Calculated properties

1. beta-Si3N4, C–Ti defect pair (C_Si–Ti_Si), charge +1, spin 1/2, about C1 symmetry, nucleus: N with 3 Si at 1.73 Å, 2.8 Å from the atom with the most spin: HSE06 smallest-magnitude principal value of the ¹⁴N hyperfine tensor 0.31 MHz, ¹⁴N HFC principal value Aii (second largest in magnitude) 0.33 MHz, A(¹⁴N) principal value (largest in magnitude) 3.87 MHz, part of the ¹⁴N hyperfine constant a_iso due to core-electron spin polarization -0.96 MHz
2. amorphous phase of SnO2, one triplet O2 molecule, at one cell's bottleneck, in a ring of 6 Sn and 6 O atoms, centred 1.28 Å from the nearest atom of the undisturbed glass, closest contact O to O 2.15 Å: r2SCAN+rVV10 (remark: a learned potential made the glass; bonds of the glass change; the search can miss sites where the gas takes an electron or reacts; a lower path may be missing; the top is approximate, as no saddle converged) jump distance 2.0 Å, largest net atomic displacement in the glass network on barrier crossing 2.0 Å, activation energy for that single hop out of the shallower well (coarser computational settings) 0.21 eV, activation energy for that single hop out of the deeper well (coarser computational settings) 0.94 eV
3. bare (110) surface of RuO2, ordered monolayer of the phosphonic acid C12H27O3P (R-PO(OH)2 → RPO3H* + H*, R = dodecyl, H* on a surface anion), coverage 2.55 molecules nm⁻², 1 per surface cell: r2SCAN+rVV10 on rev-vdW-DF2 geometries (remark: not checked against measurements; r2SCAN+rVV10's magnetism here may be an artefact) work function of the bare surface 5.60 eV
4. 3C-SiC (F-43m), Cr at the Si position (Cr_Si), 3C polytype, charge 0, spin 1, about Td symmetry, nucleus: Cr with 4 C at 1.95 Å, part of the defect and with the most spin: HSE06 (remark: not checked against measurements) nuclear quadrupole coupling e²qQ/h of ⁵³Cr 0.00 MHz
5. zinc-blende Si0.5Ge0.5, Tc at the Si position (Tc_Si), an ordered alloy, charge 0, spin 1/2, about D2d symmetry, nucleus: Si with 4 Ge at 2.40 to 2.41 Å, 3.93 Å from the atom with the most spin, mean of 8 alike: HSE06 site spin magnetisation (Voronoi-cell integration) 0.000 electrons
6. polar orthorhombic (Pca21) ZrO2 with Sc on 12.5% of the cation sites and Mo on 6.25% of the cation sites, stress-free, one quasi-random Zr26Sc4Mo2O64 cell, lowest unconstrained path found for polarization reversal in 32 formula units: HSE06 on r2SCAN+rVV10 geometries calculated VBM–CBM gap (at the transition state) 3.38 eV
7. P substituting for Si at the coincidence interface between O-terminated α-quartz SiO2(0001) and B20 CoSi(001), substituting at the Si site of greatest compression, areal density one solute per 1.54 nm², 8:7 cell matching, rotation angle 0°, SiO2 in-plane strains of 2.9% and 1.8%: r2SCAN (remark: not checked against measurements; an idealized interface, with no sites tried inside the SiO2; the partner has distorted; r2SCAN probably overstates its magnetism; the host has moments that may be an artifact; the interface was relaxed in a higher electronic state) impurity segregation energy with respect to a substitutional lattice site in bulk CoSi (negative if bound) -0.42 eV
8. one F atom replacing one O atom in amorphous In-Ga-Zn oxide (In:Ga:Zn atomic ratio 5:1:6), on O site, pre-defect bond distances 1.87 Å to Ga and 2.02/2.10/2.14 Å to Zn: HSE06 (remark: a learned potential made the glass; not checked against measurements; one site in one model; one of its charges may have a lower form; may include the glass's own relaxation; includes a lasting rearrangement of the glass) (+/-) level's depth below the conduction band minimum -0.83 eV
9. amorphous oxide of Ga and Zn in the atomic ratio 5:1, Ga atom (bonded to 4 O; 3.59 Å from the defect) at an O vacancy (charge 0; the missing O was bonded to 2 Ga and 1 Zn; nearest metals Ga at 1.4 Å, Ga at 1.6 Å, Zn at 2.3 Å, Ga at 2.8 Å and Ga at 3.2 Å): LAK on r2SCAN geometries (remark: such values missed their lab check; a learned potential made the glass) ⁷¹Ga NMR quadrupolar coupling parameter C_Q -7.9 MHz
10. the gas-phase protolysis GaH(CH3)2 + H2 → GaH2(CH3) + CH4: r2SCAN-D4//ωB97X-D3(BJ) ΔH of reaction at 298 K -23.1 kJ mol⁻¹
11. MoBr3 adsorbed on Si-terminated Mo3Si(110) precovered with 17.7 Si per nm², 1.35 nm² cell: rev-vdW-DF2 (remark: the surface itself rearranges; an adsorbed state may be short-lived; the search may have missed a lower arrangement of the layer) shortest Mo-Si distance (adsorbate Mo, surface Si) 2.45 Å, shortest Br-Si distance (adsorbate Br, surface Si) 2.38 Å, maximum Mo-Br bond length within the adsorbate 2.92 Å
12. amorphous oxide of In and Ga in the atomic ratio 1:2, O atom (bonded to 1 In and 2 Ga; 3.45 Å from the defect) at interstitial H (charge -1; as a hydroxyl; nearest metals Ga at 2.4 Å, Ga at 2.5 Å, Ga at 2.6 Å, Ga at 2.6 Å and In at 2.8 Å): r2SCAN (remark: not checked against measurements; a learned potential made the glass; metals trap two of the electrons, and in HSE06 such forms are almost never as stable as charge +1; includes a lasting rearrangement of the glass; without the cell's charged background, about 0.2 eV higher per unit of positive charge; with the core hole its sign may differ) initial-state O 1s core-level binding energy shift relative to the O average in the defect-free film -0.84 eV, initial-state chemical shift of the O 1s XPS binding energy from the same atom's defect-free value -0.17 eV
13. a-InGaZnO (In:Ga:Zn = 1:4:1), O atom (bonded to 3 Ga and 1 Zn; 3.47 Å from the defect) at an O vacancy (charge 0; the missing O was bonded to 1 In, 1 Ga and 2 Zn; nearest metals Zn at 1.7 Å, In at 1.7 Å, Zn at 1.8 Å, Ga at 2.4 Å and Ga at 3.6 Å): LAK on r2SCAN geometries (remark: such values missed their lab check; a learned potential made the glass) ¹⁷O NMR quadrupolar coupling parameter C_Q -2.90 MHz
14. Mn at the Σ3 (112)[1-10] symmetric tilt grain boundary in fcc Ir, substituting for Ir, 1.38 solute atoms per nm²: LDA + Landauer transport (remark: the same calculation in r2SCAN missed its lab check on pure metals' clean boundaries; what a magnetic solute adds depends strongly on the functional; may not be converged) excess specific resistance relative to the clean boundary 0.042 fΩ m², resistance–area product (RA) 0.599 fΩ m², average probability of electron reflection 54.7 %, conductance per area from the Landauer formula 0.9140 ×10¹⁵ S/m²
15. O_i near Al2O3/Ga-terminated GaAs(001), 1.4 Å into the amorphous Al2O3 from interface 2, the lower cation-terminated (001) face of GaAs against Al2O3, bonded to 1 Al + 1 O at charge 0, bonded to 1 Al + 1 Ga at charge -2, Fermi level at the VBM of GaAs, against O2 molecules: HSE06 (remark: one site in one model; not checked against measurements) formation energy, charge state 0 0.69 eV, formation energy, charge state -2 0.03 eV
16. monoclinic HfO2, Ta–H defect pair (Ta_Hf–H_i), total spin moment of 0 μB in the +2 charge state and 1 μB in the +1 charge state, with a metastable structure in the +1 charge state: DD-r2SCAN (remark: one charge is never the lowest (negative U); the pair isn't bound at some charges; such values missed their lab check) relaxation energy in charge state +2, from the equilibrium geometry of charge state +1 0.95 eV, HR factor, q = +2, starting at the q = +1 geometry 15, effective phonon frequency ħΩ for charge state +2 in the +2/+1 configuration coordinate diagram 57 meV, relaxation energy in charge state +1, from the equilibrium geometry of charge state +2 0.92 eV, HR factor, q = +1, starting at the q = +2 geometry 15, effective phonon frequency ħΩ for charge state +1 in the +2/+1 configuration coordinate diagram 55 meV